Simulation summary

With r2SCAN + T-matrix and Boltzmann transport, we obtain for Zn on C's site in 3C-SiC (space group F-43m) (charge +1, 3 unpaired electrons, no free-carrier scattering) (remark: this method missed its lab check on dopants that give free carriers; the defect's scattering is probably a little low; leaves out scattering by the defect's spin or reorientation; may not be converged in the phonon mesh; rough, as it's largely extrapolated to long waves) a lattice thermal conductivity (LTC) with 1 × 10^21 defects/cm^3 at T = 300 K of 82.1 W/(m K).